First-principles data

Calculations on sulfur substituting for selenium (S_{Se}) (next to 3 Sb) in Sn2Sb2Se5 (No. 164) (2.86% S substitution) with r2SCAN+rVV10 yield a lattice constant a of 4.108 Å, a lattice constant c of 16.59 Å, a mean distance from the doped site to its 3 nearest neighbours of 2.677 Å and a change in volume per atom of -0.303 %. Calculations on a neutral Si vacancy (next to 2 Co, 4 Ni and 3 Pt) in CoPt4Ni3Si4 (Pm) (24-atom cell, from the pure elements) with OFR2 (remark: doubtful: it includes the strain energy of another functional's geometry) yield a defect formation energy of 2.83 eV. Calculations on Hf3SSe2Te3 (R3) with DFT-LDA yield a density of states within about 0.2 eV of the Fermi level of 0.189 states/eV per atom. With GGA-PBEsol, we obtain for ZrTaNi4 intermetallic (No. 216) a density of states within about 0.4 eV of the Fermi level of 1.188 states/eV per atom. With SCAN+rVV10, we obtain for yttrium gallium oxide (YGaO3) (No. 167) an energy of formation of -3.05 eV/atom. With r2SCAN+rVV10, we obtain for the (100) face of Mo4Cr3 intermetallic (No. 139) (film thickness 6.0 Å) a surface energy of 3.70 J/m2. With MACE-MPA-0 (machine-learned potential), we obtain for the B2 iron monosilicide (110) surface (film thickness 9.7 Å) a surface energy of 1.73 J/m2. With GGA-PBEsol, we obtain for the (10-10) face of cobalt tin fluoride (CoSnF6) (No. 148) (film thickness 7.6 Å) a surface energy of 0.64 J/m2. With r²SCAN, we obtain for the (100) face of hafnium niobium titanium carbide (Hf2Nb3TiC6) (No. 12) (film thickness 14.3 Å) a surface energy of 3.55 J/m2. Calculations on the (11-20) face of vanadium palladium sulfide (VPdS2) (No. 187) (film thickness 4.6 Å) with r²SCAN yield a density of states within about 0.2 eV of the Fermi level of 0.779 states/eV per atom. Calculations on the (0001) surface of Ag3Cu (P63/mmc) (9.1 Å film) with WC yield a density of states within about 0.2 eV of the Fermi level of 0.194 states/eV per atom. With PBE0, we obtain for ordered Ta0.25Nb0.75NO (No. 5) a calculated band gap of 2.90 eV. Calculations on HfIrCoAl intermetallic (No. 216) with r²SCAN (remark: doubtful: it includes the strain energy of another functional's geometry) yield an energy of formation of -0.90 eV/atom. Calculations on the (001) surface of YCu4P2 (P42/mnm) (7.5 Å film) with r2SCAN+SOC yield a density of states within about 0.2 eV of the Fermi level of 0.272 states/eV per atom. With r²SCAN, we obtain for the ordered Zr0.75Ti0.25Rh (110) surface (No. 123) (film thickness 6.6 Å) a surface energy of 1.63 J/m2. With r2SCAN+SOC, we obtain for a neutral vacant magnesium site (Va_{Mg}) in Mg2HfGa5 intermetallic (No. 2) (32-atom supercell, referenced to the pure elements) (remark: doubtful: it includes the strain energy of another functional's geometry) a defect formation energy of -0.21 eV.